DFT results

Q: What does rev-vdW-DF2 give for the band of the antisymmetric C-H stretch of CH3 bonded to N (the 3rd highest in wavenumber of 3 such; 2 modes per cell) at the reacting site after the step O-H* + Mo(NtBu)2(NMe2)2 → O-Mo(NtBu)2(NMe2)* + HNMe2 on alpha-cristobalite SiO2 (101) surface carrying 4.9 × 10¹⁴ single silanols/cm² (computational cell 1.6 nm² in area) (remark: the product may have lower forms)?
A: The mean length of the stretching bonds is 1.107 Å.